Calculations on an ultrathin sheet of 2H-tin disulfide (1 ML) with rev-vdW-DF2 yield an electron affinity of 5.4 eV. Measurements on SnS2 (P-3m1) find an electron affinity of 4.16 eV (single crystal, 300 K, slight surface contamination, possible band bending, XPS and IPES).

With r2SCAN, we obtain for a neutral S vacancy (next to 1 Re and 2 Ta) in a sheet of TaMoReS6 (27-atom cell) an electron affinity of 4.7 eV.

Calculations on AgSnInSe₃ (010) (Cmcm, orthorhombic) (13.4 Å thick film) with PBEsol yield a calculated band gap of 0.7 eV.

With HSE06, we obtain for CoPd (112̄0) (P6̄m2, hexagonal) (6.6 Å thick film) a work function of 4.4 eV.

Calculations on Cd₃Zn₂Se₂Te₃ (100) (Imm2, orthorhombic) (4.3 Å thick film) with r2SCAN+rVV10 yield a calculated smallest direct gap of 2.044 eV.

With PET-OMat-S (machine-learned potential), we obtain for the neutral Ti vacancy (site 3 of 6) in Ti₂CoCu (P4mm, tetragonal) (48-site supercell, all Δμ = 0 relative to the elemental phases) a formation energy of 2.9 eV.

Calculations on Sc₂ZrN₃ (P3̄m1, trigonal) with r2SCAN+SOC (remark: doubtful: it includes the strain energy of another functional's geometry) yield a formation energy of -2.1 eV per atom.

Calculations on Cl replacing Se (site 4 of 5) in CdHg₃ZnSe₅ (Imm2, orthorhombic) (substitution level 1/15) with HSE06 (remark: doubtful: it includes the strain energy of another functional's geometry) yield a substitution energy of 0.2 eV.

With HSE06, we obtain for FeCo₂Pt (100) (I4̄m2, tetragonal) (3.6 Å thick film) a density of states within about 0.2 eV of the Fermi level of 0.243 states/eV per atom, a spin polarisation near the Fermi level of 1.31 % and a largest spin moment on one atom of 3.466 μB.

With SG4, we obtain for CaPb₄S₅ (010) (Immm, orthorhombic) (8.8 Å thick film) an electron affinity of 3.2 eV.

With HSE12, we obtain for LiBaGaP₂ (100) (C2/m, monoclinic) (10.8 Å thick film) (remark: doubtful: it includes the strain energy of another functional's geometry) a surface energy of 0.9 J/m².

Calculations on MgAgCu2 (I4/mmm) with EAM (force field) (remark: without LO-TO splitting) yield a highest zone-center phonon frequency of 312 cm⁻¹.

With HSE06, we obtain for the (11-20) surface of In3AlSb4 (P3m1) (11.3 Å film) a calculated smallest direct gap of 1.500 eV.

With r2SCAN+rVV10, we obtain for a neutral Se vacancy (2-fold site) in PbSe3 (Pnma) (32-atom cell) a calculated widest gap near the Fermi level of 0.274 eV and a calculated gap between filled and empty levels of 0.000 eV.

With LDA, we obtain for BeZnS₂ (010) (Pmn2₁, orthorhombic) (21.7 Å thick film) an ionization potential of 6.2 eV.

Calculations on Sr₂SnO₂S₂ (010) (C2/m, monoclinic) (9.5 Å thick film) with TASK yield an electron affinity of 0.5 eV.